First-principles data

GAM run on Hf2Ta3Si4 (P21/c) finished: computed bandgap energy = 0.00 eV
GGA-PBEsol run on Zn3Hg2S5 (No. 160), uniaxially strained by -1% along [1-100] finished: average volume per atom = 21.5 Å^3/atom
r²SCAN run on CsCl-type calcium oxide, at p = 6 GPa finished: mh* (harmonic average over directions) = 0.717 m_e
GGA-PBEsol run on AuSbO2 (No. 166) finished: ΔEf = -0.63 eV atom⁻¹
SCAN+rVV10 run on MgRaPH (No. 156) finished: mh* (harmonic average over directions) = 0.827 m_e
OFR2 run on LaCoSb (I41md) finished: average volume per atom = 23.1 Å^3/atom
TPSS run on BAl2P2As (No. 156) (remark: doubtful) finished: electron effective mass m* = 0.17 m_e
DFT-LDA run on vanadium disulfide (VS2) (No. 187), at the lattice parameters of MoS2 finished: total magnetic moment per atom = 0.08 μ_B/atom
MACE-MPA-0 (machine-learned potential) run on In3Ga2N2As3 (Cm) (remark: without LO-TO splitting) finished: highest optical phonon frequency at Γ = 475 cm⁻¹
RPA@r2SCAN run on nickel disilicide (NiSi2) (No. 58) finished: ΔEf = -0.11 eV atom⁻¹; vs observed: NiSi2 (Fm-3m): formation enthalpy -85.8 kJ/mol
DFT-LDA run on krypton (Kr) (No. 225), at p = 6 GPa finished: photon energy at which the absorption coefficient reaches 10 μm⁻¹ = 8.350 eV, 589 nm reflectivity = 7.736 %, real part of the complex refractive index at 589 nm = 1.771, extinction coefficient at 589 nm = 0.000, real part of the complex refractive index at 193 nm = 2.003, extinction coefficient at 193 nm = 0.000; vs observed: Kr (solid, Fm-3m) at ambient pressure: refractive index 1.346 (at 546.1 nm, solid at the triple point)
HSE run on Si7Ge2Sn5 (No. 160), at p = 2 GPa finished: computed smallest direct gap = 0.477 eV
DFT-LDA run on NaAg2PS4 (I-42m) (remark: doubtful: it includes the strain energy of another functional's geometry) finished: ΔEf = -0.50 eV atom⁻¹
r²SCAN run on Zn4FeTi5 (No. 123) (remark: doubtful) finished: total magnetic moment per atom = 0.19 μ_B/atom
EAM (force field) run on Pd7Ta (No. 139), biaxial ε∥ = -1.5%, (110) plane finished: E(ε) − E(0) = 4.939 meV atom⁻¹, mean in-plane normal stress in the tension-positive convention = -3.509 GPa
r2SCAN+rVV10 run on beta-tin selenide, biaxial ε∥ = +1.5%, (001) plane finished: out-of-plane strain ε⊥ for the (001) orientation = -0.873 %
optB88-vdW run on MgRu4Ga3 (R-3m) finished: electronic density of states near the Fermi level (within about 0.2 eV) = 1.034 states/eV per atom
GGA-PBEsol run on FeYC2 (No. 38) finished: softest optical mode frequency at q = 0 (negative if unstable) = 197.3 cm⁻¹
TASK run on Fe3Al2Si (P-3m1), +2% biaxial strain in the (0001) plane, other dimensions held (remark: doubtful: the run may have ended in a false, metastable or unconverged electronic or spin state) finished: electronic density of states near the Fermi level (within about 0.2 eV) = 1.033 states/eV per atom, degree of spin polarisation around EF = -71.08 %, highest spin moment of any atom = 2.151 Bohr magnetons
r2SCAN+D3(BJ) run on Al2Ca2Te5 (No. 164), biaxial ε∥ = -1.6%, (0001) plane finished: average volume per atom = 31.9 Å^3/atom
MACE-MPA-0 (machine-learned potential) run on Al8PAs3Sb4 (No. 5), uniaxially strained by -1.5% along [010] finished: average volume per atom = 25.7 Å^3/atom
HSE run on RhGdP (No. 109) finished: ΔEf = -1.42 eV atom⁻¹
GGA-PBEsol run on Gd2AgZn (P4/mmm), -2% biaxial strain in the (001) plane finished: total magnetic moment per atom = 3.65 μ_B/atom
WC run on Mn5GaAl4 (P4/mmm) finished: total magnetic moment per atom = 1.01 μ_B/atom
optPBE-vdW run on ZnSc3 (No. 221) finished: ΔEf = -0.12 eV atom⁻¹
r²SCAN run on Co2Ta2SiGe (No. 6), at the lattice parameters of Ta2Pt2SiGe finished: electronic density of states near the Fermi level (within about 0.2 eV) = 0.760 states/eV per atom
HSE run on Rb2CuAgHfTe4 (C222), at 3 GPa finished: unit cell dimension a = 6.293 Å, cell length b = 14.30 Å, c = 6.115 Å, ρ_calc = 6.222 g/cm3, average nearest-neighbour interatomic distance = 2.868 Å, shortest Te–neighbor distance in the first coordination shell = 2.616 Å
r2SCAN-L run on C15 Ni2Sc, uniaxially strained by +1% along [001] finished: electronic density of states near the Fermi level (within about 0.2 eV) = 0.728 states/eV per atom
GGA-PBEsol run on GST124 (GeSb2Te4) (No. 166), biaxial ε∥ = +3%, (0001) plane finished: average volume per atom = 29.2 Å^3/atom
rev-vdW-DF2 run on C2HgN2Se2 (C2/m) finished: mh* (harmonic average over directions) = 0.984 m_e
N12-SX run on trigonal barium disilicide, biaxial ε∥ = +0.75%, (11-20) plane finished: computed bandgap energy = 0.00 eV; vs observed: unstrained BaSi2 (Pnma): band gap 1.3 eV
HSE run on cubic lanthanum indate finished: photon energy at which the absorption coefficient reaches 10 μm⁻¹ = 5.350 eV, 589 nm reflectivity = 12.23 %, real part of the complex refractive index at 589 nm = 2.076, extinction coefficient at 589 nm = 0.000, real part of the complex refractive index at 193 nm = 2.580, extinction coefficient at 193 nm = 1.331